amorphous HfO<sub>2</sub> surface with an OH density of 6.7 nm⁻², reaction Hf(NMe2)4 → HfC8H24N4(H)* (in which the surface's O-H bond parts, with what it took from the surface in brackets; Hf(NMe2)4 = tetrakis(dimethylamido)hafnium) at a full inhibitor layer of benzotriazole (bound by benzotriazole + OH* → C6H4N3* + H2O; 4.2 per nm²), 1.19 nm² cell, gas at 10 Pa / transition-state theory on HSE06-D3(BJ)//r²SCAN+rVV10 (remark: not checked against measurements; one patch of a glass that a learned potential made; the inhibitors move aside, over an unknown barrier; with estimated vibrations) / Arrhenius activation energy at 250 °C, relative to the adsorbed state: 2.58 eV / log10 of the first-order rate constant for reaction of the adsorbed species, in s⁻¹, at 250 °C: -15.0 / log10 of the reactive uptake coefficient at 250 °C: -27.0
alpha-cristobalite SiO<sub>2</sub>(101) with 4.9 surface NH<sub>2</sub> sites/nm², reaction N-H* + Hf(MeCp)2Me(OMe) → N-Hf(MeCp)2Me* + MeOH (Hf(MeCp)2Me(OMe) = methoxo(methyl)bis(methylcyclopentadienyl)hafnium), 1.63 nm² cell, gas at 10 Pa / transition-state theory on optB88-vdW//r²SCAN+rVV10 (remark: r2SCAN+rVV10 missed its lab check on sticking probabilities; the slab has a lower form; the surface is metastable, as it has a lower form) / Arrhenius activation energy at 250 °C, relative to the adsorbed state: 1.20 eV / log10 of the first-order rate constant for reaction of the adsorbed species, in s⁻¹, at 250 °C: -1.6 / log10 k<sub>r</sub> (reverse reaction, k<sub>r</sub> in s⁻¹) at 250 °C: 12.9 / log10 of the reactive uptake coefficient at 250 °C: -10.1